Relaxed structures from a DFT study of one impact of a neutral 50 eV Kr atom on fluorinated monoclinic HfO2(-111), with 18.3 F per nm²; incident along the normal, aimed at a point 0.1 Å from the highest Hf atom, on a line that passes 0.54 Å from F 1.8 Å above the top and 0.10 Å from Hf at the top

They can include metastable forms, forms that only their symmetry keeps from distorting, and reference structures, such as a clean host or a free molecule. Many lattices were held, and may come from another functional. Learned potentials proposed many of the starting structures, and made any amorphous part.

A slab after an impact (47 F, 36 Hf and 48 O atoms, net moment 1 μB), relaxed in r2SCAN with the first 45 atoms held:
131
Lattice="11.8704 0 0 -4.9449 11.0328 0 0 0 24.8" pbc="T T F"
F 9.338 1.95 2.002
F 3.736 5.632 2
F -1.868 9.308 2
F 6.496 1.331 2.55
F 0.893 5.012 2.549
F 7.156 8.689 2.55
F 2.478 2.905 2.79
F 8.741 6.584 2.793
F 3.136 10.257 2.793
F -0.059 2.375 2.91
F 6.208 6.051 2.912
F 0.603 9.726 2.913
F 7.902 3.656 3.112
F 2.297 7.333 3.113
F -3.308 11.009 3.113
F 10.588 0.273 3.436
F 4.982 3.952 3.436
F -0.624 7.63 3.437
O 4.238 0.622 3.831
Hf 9.644 2.478 3.787
O -1.368 4.301 3.831
Hf 4.039 6.155 3.787
O 4.898 7.978 3.832
Hf -1.566 9.832 3.787
Hf 6.326 0.195 4.047
Hf 0.721 3.875 4.045
Hf 6.986 7.552 4.046
Hf 3.796 2.488 4.232
Hf -1.809 6.166 4.234
Hf 4.457 9.844 4.234
F 8.348 0.873 4.5
F 2.743 4.551 4.499
F -2.862 8.229 4.502
Hf 0.484 0.349 4.714
Hf 6.749 4.027 4.713
Hf 1.144 7.705 4.713
F 1.806 2.053 4.871
O 5.873 2.157 4.941
F 8.072 5.729 4.874
O 0.267 5.835 4.941
F 2.467 9.407 4.875
O 6.533 9.512 4.942
O -0.677 2.062 5.205
O 5.588 5.74 5.205
O -0.017 9.419 5.206
O 8.466 3.209 5.431
O 2.894 6.896 5.454
O -2.703 10.577 5.472
O 3.801 2.899 6.179
O -1.771 6.616 6.174
O 4.467 10.283 6.185
O 1.043 3.864 6.44
O 6.583 0.162 6.479
O 7.265 7.588 6.483
O 0.231 0.26 6.818
O 6.457 3.948 6.811
O 0.889 7.61 6.828
O -1.448 4.093 7.042
Hf 5.519 1.957 7.079
Hf -0.081 5.584 7.072
Hf 6.138 9.365 7.137
O 4.21 0.4 7.327
Hf -0.336 2.293 7.318
Hf 5.978 6.005 7.324
O 4.873 7.781 7.283
Hf 0.374 9.653 7.325
O 9.61 1.693 7.484
Hf 8.496 3.5 7.47
Hf 2.939 7.152 7.5
Hf -2.673 10.8 7.516
O 4.041 5.345 7.56
O -1.579 9.019 7.568
Hf 2.744 3.783 7.723
Hf -2.888 7.46 7.685
Hf 8.348 0.155 7.753
O 7.993 5.564 7.981
O 2.464 9.224 8.033
O 1.784 1.835 8.079
O 7.254 1.925 8.214
O 1.684 5.623 8.347
O -3.973 9.281 8.388
O 4.442 2.819 8.648
O -1.109 6.494 8.629
O 5.096 10.214 8.693
F 0.154 3.78 8.869
O 6.058 6.337 9.404
O 0.442 9.856 9.407
O -0.43 1.469 9.46
O 9.03 3.964 9.507
O 3.254 7.325 9.624
O -2.318 10.94 9.722
O 2.45 3.602 9.938
O -3.162 7.271 9.855
O 7.997 0.072 10.01
F 6.439 3.704 9.96
Hf 1.536 1.635 10.116
Hf 2.234 9.143 10.101
Hf 7.719 5.419 10.194
F 5.568 1.204 10.424
Hf -1.225 3.211 10.414
Hf -1.201 6.852 10.521
F 0.851 7.342 10.457
Hf 4.463 3.264 10.576
Hf 2.191 5.611 10.626
F 6.347 8.719 10.61
Hf 5.198 10.965 10.628
F -0.076 5.111 10.822
Hf -3.435 9.194 10.766
O 4.186 5.18 10.953
O -1.379 8.72 11.02
F -4.523 10.952 11.017
O 9.483 1.771 11.171
Hf 7.448 1.895 11.235
Hf 4.942 7.128 11.154
F 4.062 9.161 11.156
Hf -0.637 10.619 11.195
F 3.295 1.746 11.41
F 0.496 2.573 11.592
F -2.397 5.643 11.586
F 7.996 3.753 11.8
F 6.651 6.001 11.792
F 1.187 9.615 11.772
F 2.894 7.104 11.951
F 5.689 2.85 12.15
F -2.492 10.495 12.163
F 1.836 4.847 12.337
F 8.18 8.202 12.359
F 5.445 10.65 12.491
F 7.455 0.872 12.779
F 4.763 0.255 12.908
F 5.212 7.587 12.961
